Computed values

Si (silicon), Te at a substitutional site, neutral
functional: r2SCAN + T-matrix and Boltzmann transport
remark: this method missed its lab check; rough, as its electronic state depends on the k-points; sensitive to a small gap between the defect's levels
defect concentration n$_{d}$ that lowers κ$_{L}$ by 10% at room temperature: 1.9e+18 cm^-3
defect concentration n$_{d}$ that lowers κ$_{L}$ by 50% at room temperature: 4e+19 cm^-3

2H-tungsten diselenide, Ti at the W position, net spin 0 μB at charge 0 and 1 μB at charge -1
functional: DD-r2SCAN
remark: the spin is unsure; from an extrapolated curve; such barriers missed their lab check, and real ones can be far lower
classical activation energy for hole capture at charge -1, from the CC diagram: 0.92 eV

rutile (titania), Tc at the Ti position, charge -1, spin 1, about D2h symmetry, nucleus: Ti with 6 O at 1.86 to 2.05 Å, 2.84 Å from the atom with the most spin, mean of 2 alike
functional: r2SCAN on HSE06 geometries
remark: hardly checked against measurements for such a metal; the orbital term is left out, and may be large; in a test radical the isotropic part was over 25% off the all-electron value
A$_{dip}$(⁴⁷Ti) (A∥ = A$_{iso}$ + 2A_dip): 0.44 MHz

aqueous cleavage of the Ge-O bond of GeF$_{3}$-OSi(OH)$_{3}$ (a cluster model of a silicate of Ge) by acid hydrolysis with H$_{3}$O⁺, 3 further explicit waters, etchant at 1 mol/L, associative path
functional: LC-ωPBE-D3(BJ)/SMD//B3LYP-D4
remark: this method missed its lab check; in ωB97M-V/SMD it lies below a neighboring minimum, so is no barrier from that side
G(TS3, H transfer) − G(isolated reactants) at 25 °C: -4.1 kJ mol⁻¹

AlSb(110) surface without adsorbates, reaction PH3(g) → PH2* + H* (dissociative adsorption; PH2 goes to the Al atom and H to the Sb atom) at two bonded surface atoms (bare Al and bare Sb), 1.61 nm² cell
functional: HSE06-D3(BJ)//r2SCAN+rVV10
remark: not checked against measurements
ΔE$_{ads}$ before reaction (negative if bound): -1.15 eV
overall reaction energy, from the separated reactants to the product: -0.32 eV
product energy referenced to the separated reactants, at the energetically preferred site found: -0.71 eV

SiC (silicon carbide) (space group P6$_{3}$mc, No. 186), Ni on Si's site at the Si core of the Frank partial of vacancy type, 4H polytype, Burgers vector 1/4[0001], line along ⟨11-20⟩, fault plane (0001), lowest core structure found, one defect per 12.3 Å of line
functional: r2SCAN
remark: this method missed its lab check in Si; the clean core has a lower form, which was corrected for
defect–dislocation binding energy for q = -1, positive for attraction: 2.22 eV
defect–dislocation binding energy for q = +1, positive for attraction: 2.85 eV
defect–dislocation binding energy for q = 0, positive for attraction: 2.64 eV

single Re atom on freestanding 1T-ZrS$_{2}$ monolayer with one S vacancy in the top S layer, where it lands from above, in a periodic sheet of 47 atoms
functional: HSE06+rVV10 on r2SCAN+rVV10 geometries
HOMO level, with the atom-side vacuum level as zero: -6.02 eV
ε$_{LUMO}$ relative to E$_{vac}$ on the atom's side: -4.89 eV

the reactant complex of the gas-phase ligand exchange SnH3Cl + AlH3 → SnH4 + AlH2Cl, singlet
functional: r2SCAN-D4//ωB97X-D3(BJ)
remark: not checked against measurements
ΔH(298 K) relative to separated reactants: -54.0 kJ mol⁻¹

GaP (gallium(III) phosphide), Sb at the Ga position, charge -1, spin 1/2, about C3v symmetry, nucleus: P with 3 Ga at 2.33 to 2.34 Å, 2.99 Å from the atom with the most spin
functional: PBEsol on HSE06 geometries
Voronoi spin population of the atom: 0.111 electrons

monoclinic hafnia, Ca at the Hf position, charge -1, spin 1/2, about C1 symmetry, nucleus: Hf with 7 O at 2.04 to 2.20 Å, 2.09 Å from the atom with the most spin
functional: r2SCAN on HSE06 geometries
remark: this charge is never the stable one; the isotropic part lacks core polarization
isotropic hyperfine coupling constant of ¹⁷⁷Hf: -21.0 MHz
dipolar ¹⁷⁷Hf hyperfine coupling constant T (A∥ = a$_{iso}$ + 2T): -0.70 MHz

HfZrO4 (space group Pc), C on O's site next to Sr on Hf's site, polar orthorhombic phase, Hf and Zr in alternate (001) planes, charge -1, spin 1/2, on the O site with 2 Hf and 1 Zr at a mean 2.11 Å, about C1 symmetry, nucleus: Hf with 7 O at 1.99 to 2.60 Å and 1 C at 2.17 Å, 2.17 Å from the atom with the most spin
functional: r2SCAN on HSE06 geometries
Voronoi spin population of the atom: 0.015 electrons

transition state for N diffusion into the Si-terminated tetragonal WSi$_{2}$(112) surface, the most weakly bound atom of an adsorbed layer of 4.8 N atoms/nm² (4 per cell), with the others left on the surface, between its most stable site up to 2.15 Å deep and that 2.15 to 4.3 Å deep
functional: rev-vdW-DF2
smaller of the two nitrogen normal-mode frequencies transverse to the reaction path with the host immobilized: 569 cm⁻¹
larger of the two nitrogen normal-mode frequencies transverse to the reaction path with the host immobilized: 646 cm⁻¹